Computed values

ordered LaPdSi0.5Ge1.5 (Amm2, No. 38); PET-OMat-S (machine-learned potential); volume: 21.1 Å³ per atom